Simulation summary

With ωB97M-V//ωB97X-D3(BJ), we obtain for the gas-phase ion-pair formation e⁻ + Mg(OH)(OEt) → Mg(OEt)⁺ + OH⁻ + e⁻ (remark: not checked against measurements) a thermodynamic threshold energy at 0 K of 10.16 eV.

With DFT-r2SCAN, we obtain for wurtzite Al0.67Sc0.33N doped with 16.7% B on the cation sites ((0001) film at -3% biaxial strain, one quasi-random Al24Sc16B8N48 cell) (remark: the same calculation in r2SCAN+rVV10 missed its lab check) an electromechanical coupling coefficient k_t² of 3.6 %.

With PBE0-D3(BJ)/SMD//B3LYP-D4, we obtain for the aqueous cleavage of the Si-Si bond of Si(OSiH3)2(SiH3)-SiH3 (a cluster model of silicon under its native oxide) by F⁻ (3 further explicit waters, etchant at 1 mol/L, associative path) (remark: this method missed its lab check) a ΔG(separated reactants → reactant complex) at 25 °C of 35.4 kJ mol⁻¹, a ΔG for forming the first intermediate, an adduct, from the separate reactants at 25 °C of 36.0 kJ mol⁻¹, a free energy of the Si–Si cleavage transition state TS2 at 25 °C relative to the reactants at infinite separation of 56.1 kJ mol⁻¹, a G_rel of intermediate 2 after bond scission and attachment of a new group to the center (25 °C, reference: separated reactants) of 52.4 kJ mol⁻¹, a free energy of the H-transfer transition state TS3 relative to the isolated reactants at 25 °C of 66.2 kJ mol⁻¹ and a G_rel of the product complex (25 °C, reference: infinitely separated reactants) of -59.5 kJ mol⁻¹.

With r2SCAN+rVV10, we obtain for the reaction P-O + NH3 → P-NH2 + H-O of one molecule with one P-O bond in borophosphosilicate glass (Si28B6P4O75, B:P:Si = 3:2:14) (at one 1.56 Å bond picked as typical, with the attacked P bonded to 4 O, and the leaving O to 1 P and 1 Si at an angle of 151° to the bond) (remark: this method missed its lab check on reaction energies; the glass is a bond-switching model) an overall reaction energy from the free gas molecule and guest-free glass to the product (negative if downhill) of -0.10 eV.

With ωB97M-V//PBE0-D3(BJ), we obtain for the gas-phase reaction [B(NH2)3]2 → 2 B(NH2)3 (remark: not checked against measurements; the dimer is a loose pair) a dissociation enthalpy at 298 K of 14.0 kJ mol⁻¹, a Gibbs energy change on reaction at 298 K and 1 bar of -32 kJ mol⁻¹, a Gibbs energy change on reaction at 500 K and 1 bar of -63 kJ mol⁻¹ and a Gibbs energy change on reaction at 700 K and 1 bar of -93 kJ mol⁻¹.

Calculations on the reaction C5H9O* → C4H9* + CO* at a full inhibitor layer of pivalic acid (bound by tBuCOOH → C5H9O* + O* + ½ H2; 2.6 per nm²) on bare Mo(110) (1.54 nm² cell) with r2SCAN+rVV10 yield a Bader net atomic charge of the reacting Mo at the saddle point of 0.41 e.

Calculations on the gas-phase oxidative addition of HI to PtCl2(CO)2 to form PtHCl2I(CO)2 with r2SCAN-D4//ωB97X-D3(BJ) (remark: the same calculation in ωB97M-V missed its lab check on transition metals' reaction enthalpies) yield a ΔH_rxn at 298 K of 80.1 kJ mol⁻¹.

Calculations on tetrakis(dimethylamido)molybdenum adsorbed on a full inhibitor layer of (dimethylamino)trimethylsilane (bound by SiMe3(NMe2) + H* → SiC3H9* + C2H7N; 2.7 per nm²), less one molecule per cell, on amorphous Al2O3 surface bearing 7.2 OH groups per nm² (1.11 nm² cell) with r2SCAN+rVV10 (remark: one patch of a glass that a learned potential made; the slab has a lower form) yield a d(H_ads–Al_surf), shortest of 2.93 Å, a vertical distance of the precursor's Mo above the undisturbed layer's highest heavy atom of 0.9 Å and a net QTAIM (Bader) charge of the adsorbed species of 0.01 e.

Calculations on Mg/Zr co-substituted wurtzite GaN with cation-site fractions of 12.5% Mg and 12.5% Zr (stress-free, one quasi-random Ga36Mg6Zr6N48 cell, single domain) with DFT-r2SCAN (remark: the same calculation in r2SCAN+rVV10 missed its lab check) yield a d33 piezoelectric coefficient of 8.7 pm/V, a d31 piezoelectric coefficient of -3.4 pm/V, a d15 piezoelectric coefficient of -3.1 pm/V and an effective thin-film piezoelectric constant d33,f, clamped in plane, along c of 5.97 pm/V.

Calculations on the reaction CH3* + H* → CH4(g) (recombinative desorption) at two neighbouring top atoms (Ga-CH3 and Ga-H) on otherwise hydrogen-passivated GaN(0001) with an in-plane strain of −3.0% (H on three top atoms in four, 0.99 nm² cell) with r2SCAN+rVV10 (remark: this method missed its lab check on barriers) yield a barrier height of 2.53 eV and a reverse barrier height with respect to the products in their adsorbed state of 0.39 eV.

With PBEsol (partly with r2SCAN force constants) + T-matrix and Boltzmann transport, we obtain for interstitial B in zinc-blende GaAs (F-43m) (charge +1, no free-carrier scattering, 1e20 defects/cm³) (remark: the same calculation in r2SCAN missed its lab check on dopants that give free carriers; the defect's scattering is probably a little low; from a small supercell, whose images affect the defect strongly) an average rate of phonon scattering by defects at 0.5 THz of 0.042 ns⁻¹, an average rate of phonon scattering by defects at 1 THz of 1.7 ns⁻¹, an average rate of phonon scattering by defects at 1.5 THz of 93 ns⁻¹, an average rate of phonon scattering by defects at 2 THz of 71 ns⁻¹, an average rate of phonon scattering by defects at 3 THz of 64 ns⁻¹ and an average rate of phonon scattering by defects at 4 THz of 40 ns⁻¹.

With harmonic transition-state theory on optB88-vdW//rev-vdW-DF2, we obtain for the formation of CH3CH(CH3)CH3* and Rh(PF3)2* from Rh(CH3CH(CH2)CH3)(PF3)2* and H* on the Al/Rh-terminated (110) facet of RhAl (remark: the same calculation in rev-vdW-DF2 missed its lab check on barriers) a common logarithm of the rate constant of the forward reaction in s⁻¹ per site, at 200 °C and unit coverages of 9.3, a common logarithm of the rate constant of the forward reaction in s⁻¹ per site, at 300 °C and unit coverages of 10.0, a common logarithm of the rate constant of the forward reaction in s⁻¹ per site, at 400 °C and unit coverages of 10.4 and a log10 of the reverse rate constant in s⁻¹ at 300 °C, per site at unit coverages of 1.9.